First-principles data

Q: What does r²SCAN+rVV10 give for Sc₂TcCu (space group No. 225)?
A: The total magnetic moment per atom is 0.00 μB/atom.

Task: estimate the r2SCAN result for Co₂C (space group No. 58).
Answer: elastic shear modulus 115 GPa and elastic modulus (E) 299 GPa